formula & symmetry & case & method & calculated min. direct gap [eV] \\
\hline
ordered InTe$_{0.5}$Se$_{0.5}$ & P6$_{3}$mc & nanosheet, 3 ML & rev-vdW-DF2 & 0.537 \\
Al2PSb & R3m & (11-20) surface, 10.3 Å film & HSE06 & 1.412 \\